Calculated properties

According to DD-PBE0 on HSE06 geometries, a complex of Zn at the Al position and a N vacancy in 2H-aluminum nitride (charge +1, spin 1/2, about Cs symmetry, nucleus: Al with 3 N at 1.82 to 1.83 Å, 3.53 Å from the atom with the most spin) has a ²⁷Al quadrupolar coupling constant of 28.3 MHz and a Voronoi atomic spin population ρ of 0.113 electrons.